First-principles data

Si(001)-(2×1), bare except at the reaction site, reaction SiH2CH3* → SiH2* + CH3* (decomposition of an adsorbed fragment; the group's CH3 moves to a surface Si atom that is bonded to its site, and its Si atom bonds to a surface Si atom that is bonded to its site) at neighbouring atoms of two dimers in one row (Si-SiH2CH3 and Si-H), 2.36 nm² cell
functional: transition-state theory on r2SCAN+rVV10
remark: this method missed its lab check on barriers; a bare dimer is flat rather than buckled in some state
log10 of the rate constant of crossing the barrier in s⁻¹ (400 °C): 3.2
log10 of the rate constant of crossing the barrier in s⁻¹ (600 °C): 5.2
log10 of the rate constant of crossing the barrier in s⁻¹ (800 °C): 6.4
log10 of the rate constant of crossing the barrier in s⁻¹ (1000 °C): 7.2

amorphous SiO2 with 4.1 OH per nm², etch step (*O)Si(OH)3 + H2O(g) + H2O(g) → *OH + H2O(g) + Si(OH)4(g) (H2O breaking the last Si-O back bond, with a second H2O as the proton's relay; once the site has reacted with 2 H2O), at the Si that starts bonded to O at 1.61, O at 1.61, O at 1.63 and O at 1.65 Å, whose 1.63 Å bond breaks, 1.45 nm² cell
functional: transition-state theory on HSE06-D3(BJ)//r2SCAN+rVV10 with a ωB97M-V cluster correction
remark: r2SCAN+rVV10 missed its lab check on barriers; a higher saddle may lie on the way; one patch of a glass that a learned potential made; one site of one small amorphous model; the products lie above the transition state; the surface is metastable, as it has a lower form
log10 of the rate constant of crossing the barrier in s⁻¹ (from the adsorbed state, 25 °C): -17.8
log10 of the rate constant of crossing the barrier in s⁻¹ (from the adsorbed state, 250 °C): -5.8
log10 of the rate constant of crossing the barrier in s⁻¹ (from the adsorbed state, 600 °C): 0.4